DFT results

## Fe4IrCoSi2 in P-4m2
LDA results
remark: doubtful: it includes the strain energy of another functional's geometry
ΔHf: -0.37 eV/atom

## HfH2Te2 in C2/m
HSE06+D3(BJ) results
remark: doubtful: it includes the strain energy of another functional's geometry
ΔHf: -0.51 eV/atom

## β-FeB in Pnma
SevenNet-0 (machine-learned potential) results
ΔHf: -0.45 eV/atom
measured: formation enthalpy = -71.13 kJ/mol (298 K)

## TiTaRe4 in F-43m
rev-vdW-DF2 results
remark: doubtful: it includes the strain energy of another functional's geometry
ΔHf: -0.11 eV/atom

## ZrMnNi6 in P4/mmm
AM05 results
remark: doubtful: it includes the strain energy of another functional's geometry
ΔHf: -0.24 eV/atom

## CuCoSnTe4 in Imma
PBEsol results
ΔHf: -0.09 eV/atom

## ordered Hg0.75Zn0.25S0.25Te0.25Se0.5 in Amm2
PET-OMAD-S (machine-learned potential) results
ΔHf: -0.24 eV/atom

## Ba2AlSbO6 in Fm-3m
MACE-MPA-0 (machine-learned potential) results
ΔHf: -2.57 eV/atom